First-principles data

[HISS] CuAgF₆ (R3̄), (112̄0) slab, 7.9 Å thick: ionization energy = 11.12 eV
[r2SCAN+SOC] LaSeCl (Pnma), (100) slab, 15.0 Å thick: ionization energy = 5.93 eV
[r²SCAN] ZnCdMgTe₃ (Imm2), (010) slab, 6.7 Å thick: ionization energy = 5.56 eV
[r2SCAN+rVV10] WTe₂ (tungsten(IV) telluride) (P6̄m2), two-dimensional structure, 3 layers thick: ionization energy = 4.84 eV
[r²SCAN] CsNiBr₃ (caesium nickel bromide) (P6₃/mmc), (112̄0) slab, 11.1 Å thick: ionization energy = 5.80 eV
[HSE06] AuK₂Cs₃As₂, film, in (112̄0) orientation,, approximately 9 Å thick, indexed in the unit cell of the ordered structure: ionization energy = 2.42 eV
[HSEsol] In2Te3 (R-3c), (10-11) surface, 12.2 Å film (remark: doubtful: this k-mesh is coarse for a metal): ionization energy = 5.52 eV
[HSEsol] BaNb2O6 (Pbam), (100) surface, 9.1 Å film: ionization energy = 6.87 eV
[LDA] In₃SeF₇ (P3m1), two-dimensional structure, 2 layers thick (remark: doubtful): ionization energy = 7.28 eV
[r²SCAN] Ga₂NAs (R3m), (112̄0) slab, 7.2 Å thick: ionization energy = 5.15 eV
[r²SCAN] Ge2STe (P21/m), (110) surface, 16.4 Å film: ionization energy = 4.96 eV
[HSE06] Zn₂Ba₂PAsO (Cm), (010) slab, 10.1 Å thick: ionization energy = 4.14 eV
[mBEEF] Sr3AsSb (Pmmn), (100) surface, 4.7 Å film: ionization energy = 2.99 eV
[HSE06@PBE] CdZn₂S₃ (Cmc2₁), (110) slab, 5.8 Å thick: ionization energy = 6.81 eV
[HSE06] Ba3RhC3N3 (P63/m), (0001) surface, 11.5 Å film: ionization energy = 1.86 eV
[r²SCAN] CoTeBr (C2/m), two-dimensional structure, 5 layers thick: ionization energy = 5.34 eV
[r²SCAN] NbVO5 (P21/m), (010) surface, 3.7 Å film: ionization energy = 7.31 eV
[rSCAN] YFBr₂ (P6₃/mmc), two-dimensional structure, 1L: ionization energy = 7.90 eV
[HSE06] CdRb₂O₂ (Pbcn), (001) slab, 6.3 Å thick: ionization energy = 2.71 eV
[LDA] ZnCu₂SiSSe₃ (Cm), (010) slab, 7.7 Å thick: ionization energy = 5.42 eV
[HISS] PtNi₂F₈ (C2/m), (001) slab, 8.3 Å thick (remark: not the ground state): ionization energy = 9.97 eV
[r2SCAN+D3(BJ)] Ga₃In₃SSe₅ (Cm), two-dimensional structure, 2 layers thick (remark: doubtful): ionization energy = 5.81 eV
[HSE06] CsLaTe2 (R3m), (11-20) surface, 9.3 Å film: ionization energy = 4.72 eV
[HSE12s] NbO₂ (niobium(IV) oxide) (P2₁/c), (001) slab, 10.1 Å thick (remark: doubtful: this k-mesh is coarse for a metal): ionization energy = 5.30 eV
[HISS] Sn₂Pb₅Se₇ (C2/m), (001) slab, 9.5 Å thick: ionization energy = 4.98 eV
[HSE06] GaNa₄I₅ (C2/m), (100) slab, 13.1 Å thick: ionization energy = 5.55 eV
[HSE06] scheelite-type scandium orthovanadate, (101) slab, 13.2 Å thick: ionization energy = 7.55 eV
[BLYP] AgBiF4 (I41md), (100) surface, 11.5 Å film: ionization energy = 5.64 eV
[HSE06] AlBAs₂ (R3m), (112̄0) slab, 9.2 Å thick: ionization energy = 5.47 eV
[PBEsol] SnTiZrS₆, two-dimensional structure: ionization energy = 6.38 eV
[r²SCAN] HgNaPS₄ (I4̄), (100) slab, 15.9 Å thick (remark: doubtful: the cells may differ in a second way, such as a distortion that only some of them made, so their differences needn't come from the stated change): ionization energy = 5.80 eV
[HISS] CuKTe (P6̄m2), (112̄0) slab, 15.4 Å thick: ionization energy = 4.49 eV